crystal	space group	case	theory	remark	result
IrMoPtTa	Pmmm, #47	-	DFT (r2SCAN)	-	phonon-limited resistivity at 300 K 9.0 μΩ cm
Ba$_{2}$MgS$_{3}$	P$\bar{3}$m1, #164	-	DFT-LDA	-	hole mass (harmonic mean over directions) 0.501 m_e
N$_{3}$VW$_{2}$	R32, #155	-	PET-MAD-S 1.6 (machine-learned potential)	-	bulk modulus 329 GPa
ZrTi2Se6	P-3m1	-3.6% uniaxial strain along [1-100]	HSE12s	-	density of states within about 0.2 eV of the Fermi level 0.057 states/eV per atom
Pt3Cu	I4/mmm	on the lattice of Co3Cu	TM	-	density of states within about 0.2 eV of the Fermi level 0.819 states/eV per atom; mean Fermi velocity 3.698 10⁵ m/s
CsNa$_{2}$NbO$_{4}$	I$\bar{4}$2m, #121	-1% biaxial strain in the (001) plane	DFT-LDA	-	volume 16.6 Å³/atom
ordered Hg$_{0.8}$Zn$_{0.2}$S$_{0.8}$Se$_{0.2}$	R3m, #160	on the lattice of Cd4ZnS4Se	DFT (r2SCAN)	doubtful: the gap is so narrow that the bands may be crossed or inverted	theoretical band gap 0.10 eV
Ge$_{2}$Sn	Pnnm, #58	-	r2SCAN+rVV10	-	density of states within about 0.2 eV of the Fermi level 0.392 states/eV per atom
Na2RhO2F	P-3m1	-	SOGGA11	without LO-TO splitting	highest zone-center phonon frequency 490 cm-1
ordered In$_{0.5}$Ga$_{0.5}$SeI	Cm, #8	+1.5% biaxial strain in the (010) plane, other dimensions held	HSE06+D3(BJ)	-	theoretical band gap 2.03 eV
CoPtRh$_{2}$	I$\bar{4}$m2, #119	-	MS0	-	density of states within about 0.2 eV of the Fermi level 1.182 states/eV per atom; mean Fermi velocity 3.150 10⁵ m/s; spin polarisation near the Fermi level -37.61 %; largest spin moment on one atom 2.176 μB
ordered CuTa$_{0.5}$Nb$_{0.5}$O$_{3}$	C2/m, #12	-	RS-DDH	-	theoretical band gap 2.96 eV
ordered K$_{2}$Te$_{0.5}$Se$_{0.5}$	P4/mmm, #123	on the lattice of Rb4TeSe	DFT (r2SCAN)	without LO-TO splitting	highest zone-center phonon frequency 128 cm-1
InPd$_{4}$SnZn$_{2}$	P4/mmm, #123	-	r2SCAN+SOC	-	volume 15.8 Å³/atom
C2V3Mo	P-3m1	-	DFT (r2SCAN)	-	density of states within about 0.4 eV of the Fermi level 0.518 states/eV per atom; highest zone-centre vibration of the computed cell 764.5 cm⁻¹; energy of mixing from CV2 and CMo2 in the P-3m1 structure -17.02 meV/atom
BaIn$_{2}$Se$_{4}$	I422, #97	-	hybrid DFT (HSE06)	-	formation energy -1.18 eV/atom
HgSnS2	P4/mmm	-	rev-vdW-DF2	-	volume 23.4 Å³/atom
GaScSr	P4/nmm, #129	-	DFT (PBEsol)	-	density of states within about 0.2 eV of the Fermi level 0.457 states/eV per atom; shear modulus (Hill average) 21.54 GPa; Young's modulus (Hill average) 54.80 GPa; elastic constant C11 73.84 GPa; elastic constant C12 11.08 GPa; elastic constant C13 32.60 GPa
Sr2SnO4	Cmce	at 10 GPa	DFT (r2SCAN)	without LO-TO splitting	highest zone-center phonon frequency 860 cm-1
ordered Mg$_{0.4}$Hg$_{0.2}$Zn$_{0.4}$Se	R3m, #160	+1% uniaxial strain along [11-20]	DFT (PBEsol)	-	energy relative to the unstrained cell 0.401 meV/atom; uniaxial stress, positive in tension 0.512 GPa
ordered CdPbS$_{0.5}$SeTe$_{0.5}$	Amm2, #38	-	HSE12s	-	theoretical band gap 1.23 eV
CCa$_{2}$O$_{4}$	Pnma, #62	-	DFT (PBEsol)	-	lowest optical phonon at the zone centre (negative if imaginary) 65.89 cm⁻¹; mean electronic relative permittivity 3.184; long-wavelength refractive index (mean over directions) 1.784
Au$_{4}$Pt	I4/m, #87	-1.5% biaxial strain in the (100) plane	DFT (r2SCAN)	-	density of states within about 0.2 eV of the Fermi level 0.306 states/eV per atom; energy relative to the unstrained cell 2.681 meV/atom; mean in-plane stress, positive in tension -1.771 GPa
CsInO$_{2}$	R$\bar{3}$m, #166	-	DFT (PBEsol)	-	shear modulus (Hill average) 44.33 GPa; Young's modulus (Hill average) 114.8 GPa; elastic constant C11 173.7 GPa; elastic constant C12 73.12 GPa; elastic constant C13 44.59 GPa